DFT results

Calculations on the gas-phase reaction BBr3(NHMe2) → BBr3 + HNMe2 with ωB97M-V//PBE0-D3(BJ) (remark: this method missed its lab check) yield a BDE at 298 K of 145.3 kJ mol⁻¹, a ΔGr at 298 K and 1 bar of 93 kJ mol⁻¹, a ΔGr at 500 K and 1 bar of 56 kJ mol⁻¹ and a ΔGr at 700 K and 1 bar of 21 kJ mol⁻¹.

With LAK on r2SCAN geometries, we obtain for an O atom (bonded to 4 In; 2.69 Å from the defect) at an O vacancy (charge 0; the missing O was bonded to 3 In; nearest metals In at 1.7 Å, In at 2.1 Å, In at 2.1 Å, In at 3.1 Å and In at 3.6 Å) in amorphous 10:1:1 indium-gallium-zinc oxide (remark: such values missed their lab check; a learned potential made the glass) an oxygen-17 quadrupolar coupling C_Q of 2.62 MHz.

Calculations on a Zn atom (neighbours O at 1.94, 1.97, 2.01 and 2.08 Å; nearest metal Zn at 2.86 Å; 4.21 Å from the defect) at interstitial H (charge 0; as H on metal; nearest metals Zn at 1.7 Å, Zn at 1.8 Å, Zn at 3.0 Å, Zn at 3.2 Å and Zn at 3.3 Å) in amorphous oxide of Ga and Zn in the atomic ratio 1:5 with DFT-r2SCAN (remark: a learned potential made the glass; the isotropic part lacks core polarization; this form is never the stable one in HSE06) yield an isotropic part of the ⁶⁷Zn hyperfine interaction of -9.5 MHz, a ⁶⁷Zn hyperfine tensor eigenvalue closest to zero of -7.8 MHz, a ⁶⁷Zn HFC tensor principal value of intermediate magnitude of -9.7 MHz and a ⁶⁷Zn hyperfine coupling Azz (largest-magnitude principal value) of -11.0 MHz.

With r2SCAN ΔSCF on r2SCAN+rVV10 geometries, we obtain for an F atom (bonded to Xe, and to In of the surface) of intact adsorbed XeF2 on bare, unpassivated amorphous InGaZnO4 (coverage 0.86 per nm²) (remark: not checked against measurements; one small patch, and a learned potential made the glass; at best metastable, as a reacted form is lower) an initial-state F 1s chemical shift referenced to Xe-bonded F in the free XeF2 molecule of 1.90 eV.